{"formula": "hexagonal Sn3NiCo2(0001) surface", "sg": "P6/mmm", "xc": "r2SCAN", "adsorption energy of intact H2S (r²SCAN) [eV]": -0.20}
{"formula": "tetragonal PdY2(105) surface", "sg": "I4/mmm", "xc": "r2SCAN", "work function Φ [eV]": 3.14}
{"formula": "tetragonal In6AgTl3Li2Se12", "sg": "I-4", "xc": "r²SCAN+rVV10", "net magnetic moment μ [Bohr magnetons per atom]": 0.00}
{"formula": "monoclinic MgCaBa3Si2N6", "sg": "Cc", "xc": "r2SCAN", "net magnetic moment μ [Bohr magnetons per atom]": 0.00}